CdI2-type VI₂ by r²SCAN+U+rVV10 => electron effective mass in the ab plane 2.0 m0, conduction-band effective mass along c 26 m0
LaMgAg₂Al₂ (P-3m1) by DFT (r2SCAN) => average QTAIM atomic volume of La 25.1 Å3, average QTAIM atomic volume of Mg 6.3 Å3, average QTAIM atomic volume of Ag 30.7 Å3, average QTAIM atomic volume of Al 18.4 Å3
K₂ReOBr₅ (I4mm) by r²SCAN+rVV10 => VB1–VB2 splitting 0.81 eV
CsTlAgI₃ (P2₁/m) by r²SCAN+rVV10 => hull distance 36 meV atom⁻¹, crystal binding energy relative to isolated atoms 2.68 eV per atom, volumetric mass density 5.35 g cm⁻³, ΔHf (incl. SOC) -0.871 eV per atom
RaCe₂MnS₅ (I4/mcm) by DFT (r2SCAN) => mh (∥ ab) 23 m0
Sc₂SnC MAX phase by DFT (r2SCAN) => scandium 3d occupation number per atom 1.7, tin 5s occupation number per atom 1.5, EF-referenced center of mass of the occupied Sn 5s partial DOS -7.11 eV, tin 5p occupation number per atom 2.9, EF-referenced center of mass of the occupied Sn 5p partial DOS -2.39 eV, carbon 2p occupation number per atom 3.5
Ta₂Ni₃Ir₃ (Pmmm) by DFT (r2SCAN) => real part of the dielectric function at 633 nm 15, ε2 at 633 nm 42
Mg3HfAu4 (P4/mmm) by DFT (r2SCAN) => logarithmic derivative of the magnetic moment with respect to volume -2.02, hydrostatic bulk modulus 99.3 GPa